Simulation summary

HSE06 predicts that oxygen vacancy with incorporated sulfur near the interface between amorphous Al₂O₃ and the amorphous InGaZnO₄ beneath it (0.6 Å into the amorphous Al2O3 from interface 1) (remark: one site in one model; a metastable level; the passivant doesn't stay bonded at the defect; includes a wider rearrangement of the stack; its depth differs with its charge; this method missed its lab check) has a Fermi level above the amorphous InGaZnO₄ VBM at which charge states +4 and +3 have equal formation energy of 2.51 eV.
r2SCAN gives missing O atom near the interface of amorphous SiO₂ with amorphous InGaZnO₄, atomistic model 2 (3.2 Å into the amorphous InGaZnO4 from interface 1) (remark: one site in one model; one charge is only metastable; the glass itself may hold the carrier; a nearby site is lower; a lower state of another sort isn't counted; a lower structure may be missing; the same calculation in HSE06 missed its lab check) a Fermi level above the amorphous InGaZnO₄ VBM at which charge states +2 and +1 have equal formation energy of 1.61 eV.